Calculated properties

An O atom (neighbours In at 2.09 Å (which has 5 O), In at 2.14 Å (5 O), In at 2.22 Å (5 O), In at 2.32 Å (5 O); 2.66 Å from the defect) at an O vacancy (charge +2; the missing O was bonded to 3 In; nearest metals In at 2.3 Å, In at 2.5 Å, In at 2.7 Å, Ga at 3.2 Å and Ga at 3.6 Å) in low-density amorphous InGaZnO₄ (4.75 g/cm³) (1 eV broadening, energy scale calibrated to ZnO's measured peak) was studied in r²SCAN with a full core hole (remark: not checked against measurements; a learned potential made the glass), where its O K-edge XAS peak cross-section (1st of 2 peaks) equals 1.24 Mb and its O K-edge absorption cross section at the 2nd of 2 peaks equals 0.64 Mb.